DFT results

## orthorhombic MgCdTe2(100) surface (Pmn21), 11.4 Å slab
optB88-vdW results
IP: 5.73 eV

## Cs2LiFeCl6, (110)-cut slab, t ≈ 14 Å, outermost Cl atoms replaced with F
HISS results
IP: 8.06 eV

## aluminum oxychloride, neutral O monovacancy (V(O)) in a sheet, 24-atom supercell
HISS results
IP: 9.07 eV

## CaPb2Br6, 2D form
HSE results
IP: 7.65 eV